First-principles data

hexagonal Pd$_{6}$In$_{2}$P (#189) was studied in DFT-r2SCAN, where its density of states at the Fermi level equals 0.33 per eV per atom.